{"compound": "RbCdSbBr3Cl3", "space_group": "P1, No. 1", "method": "optB88-vdW", "remark": "doubtful: it includes the strain energy of another functional's geometry", "energy of mixing from RbCdSbCl6 and RbCdSbBr6 in the P312 structure [meV/atom]": -2.463}